First-principles data

Compound	Space group	System	Functional	Remark	Ionization potential [eV]
(100) xenotime-type neodymium(III) phosphate surface	-	-	r2SCAN+rVV10	4f levels left out	7.29
B6TeO12	R-3	(02-21) surface	r2SCAN meta-GGA	-	8.22
TlSe-type InGaSe2	I4/mcm	(110) surface	r2SCAN+rVV10	-	4.67
(310) orthorhombic In₃Mg₃Pb₃Na₂KSe₁₂ surface	Imma	-	r2SCAN meta-GGA	-	4.89